{"compound": "Al4Si2SeS", "space_group": "P1", "method": "LDA", "remark": "doubtful: it includes the strain energy of another functional's geometry", "energy relative to the I-4 ordering [meV atom⁻¹]": 41.95}
{"compound": "MgSc2HfO6", "space_group": "R-3", "method": "PBEsol", "c13 [GPa]": 44.69, "c33 [GPa]": 143.8, "c44 [GPa]": 44.10, "ν_H": 0.254, "longitudinal wave velocity of the polycrystalline aggregate [km/s]": 6.434, "polycrystalline transverse sound velocity [km/s]": 3.696}
{"compound": "PbTi4Sb", "space_group": "P-6m2", "method": "LDA+SOC", "density of electronic states g(E) within roughly 0.2 eV on either side of the Fermi level [states/eV per atom]": 1.202}
{"compound": "Au4Pd", "space_group": "Immm", "method": "r2SCAN+rVV10", "density of electronic states g(E) within roughly 0.2 eV on either side of the Fermi level [states/eV per atom]": 0.333}
{"compound": "Cr2SrKRbO8", "space_group": "R3m", "system": "+3% biaxial strain in the (0001) plane", "method": "r2SCAN", "effective mass of electrons [mₑ]": 3.09}
{"compound": "Zn2CdSTe2", "space_group": "C222", "system": "+2% biaxial strain in the (001) plane, other dimensions held", "method": "r2SCAN", "strain-induced change in total energy [meV atom⁻¹]": 7.306, "half-trace of the in-plane stress tensor (compression negative) [GPa]": 2.263}
{"compound": "NiCo2Fe", "space_group": "P4/mmm", "method": "PBEsol", "c12 [GPa]": 196.5, "c13 [GPa]": 190.4, "c33 [GPa]": 300.7, "c44 [GPa]": 168.5, "largest local magnetic moment (spin contribution) [μ_B]": 2.602, "ν_H": 0.299}
{"compound": "AgGaSe2O8", "space_group": "C2/m", "system": "+2.4% uniaxial strain along [001]", "method": "MACE-MPA-0 (machine-learned potential)", "strain-induced change in total energy [meV atom⁻¹]": 0.961, "uniaxial stress (tension positive) [GPa]": 0.847}